r2SCAN meta-GGA run on Zr₄SnN₃ in P6₃/mmc finished: unscreened plasma energy of free electrons = 4.24 eV, least unscreened plasma energy over polarisations = 3.43 eV, lowest plasmon = 14.88 eV, plasmonic quality −ε1/ε2 at 633 nm = 0.26, sunlight absorbed by an opaque piece = 36 %, daylight through a 10 nm film = 21 %